DFT results

At the diffusion Monte Carlo on cohesion (with LDA's fixed nodes) level, MgSi2B12 in Cmc21 shows a cohesive energy E_coh from diffusion quantum Monte Carlo of 5.64 eV per atom.

According to r2SCAN+D4, Bi2Sb2PoSe2 in R-3m has a rigidity modulus of 20 GPa and a Young's modulus of 51 GPa.